crystal	symmetry	method	remark	conduction-band effective mass [m_0]
triclinic MoN2F4	P-1, No. 2	rMS-RPBEl	doubtful	5.67
triclinic GaAsSSe3	P1, No. 1	DFT (PBEsol)	-	0.52
CsInI2	C2/c	DFT (PBEsol)	doubtful	0.45
cubic Fr2KYBr6 (francium potassium yttrium bromide)	Fm-3m, No. 225	LDA+SOC	-	0.30